DFT results

Formula  Symmetry  System  Theory  Remark  Energy of formation [eV]
RbNaCuP  P2$_1$/m  neutral Rb-on-Na antisite defect (RbNa), 32-atom cell, from the pure elements  DFT-PBEsol  -  0.29
In$_{10}$Sn$_4$Bi  I4/m  neutral Sn monovacancy (VSn), 30-atom cell, from the pure elements  DFT-HSE06  doubtful: it includes the strain energy of another functional's geometry  -0.32
ordered BaMg$_2$Sn$_{1.5}$Ge$_{0.5}$  P$\bar{4}$m2  neutral Sn monovacancy (VSn) (4-fold site), 30-atom cell, from the pure elements  DFT-r2SCAN  -  0.77
Ca$_6$Ag$_{16}$N  Im$\bar{3}$m  neutral Ag self-interstitial (Ag$_\text{i}$), 46-atom cell, from the pure elements  r²SCAN+D3(BJ)-ATM  -  1.99
Sc$_9$ZrAl$_2$  P4/mmm  neutral Al-on-Sc antisite defect (AlSc) (site 3 of 4), 24-atom cell, from the pure elements  DFT-r2SCAN  -  -0.57
CoPt$_2$Al$_4$  R$\bar{3}$m  neutral Pt monovacancy (VPt), 28-atom cell, from the pure elements  DFT-PBEsol  -  3.41
NbWSi$_2$C$_4$  P3m1  neutral W monovacancy (VW), 32-atom cell, from the pure elements  DFT-PBEsol  -  2.61
MgHg3Se2Te2  Pmm2  neutral Te vacancy (next to 2 Hg and 2 Mg), 32-atom cell, from the pure elements  DFT-r2SCAN  -  2.03
TaMoC$_2$  P$\bar{3}$m1  neutral Ta monovacancy (VTa), 36-atom cell, from the pure elements  r²SCAN+SOC  doubtful: it includes the strain energy of another functional's geometry  4.33
VCl$_3$  P$\bar{3}$1m  neutral vanadium monovacancy (v$_\text{V}$), 24-atom cell, V-rich  HSE06+D3(BJ)  doubtful: it includes the strain energy of another functional's geometry  7.39
ordered Cd$_{0.75}$Zn$_{0.25}$Te  Pm  neutral Cd monovacancy (VCd) (site 1 of 3), 32-atom cell, from the pure elements  PBEsol+D3  doubtful: it includes the strain energy of another functional's geometry  2.44
Pb3SnS4  Pmm2  neutral Sn interstitial, 32-atom cell, from the pure elements  BEEF-vdW  doubtful: it includes the strain energy of another functional's geometry  3.65